Compound & Symmetry & System & Functional & Remark & Result \\
\hline
cubic Ir & Fm-3m, #225 & substitutional Si solute on the Ir site at a coherent (111) twin boundary & PBEsol on r2SCAN geometries & not checked against measurements & segregation energy (on the site nearest the fault plane, negative if bound) -0.099 eV; segregation energy (on the lowest site near the fault, negative if bound) -0.103 eV \\
Co/Si-terminated CoSi(100) slab with Cu substituted for one of its top-layer Si atoms & - & - & BEEF-vdW on rescaled rev-vdW-DF2 geometries & the same calculation in rev-vdW-DF2 missed its lab check on pure metals; the clean slab may be magnetic & substitution energy (Cu taken from solid Cu, Si returned to solid Si) 1.55 eV \\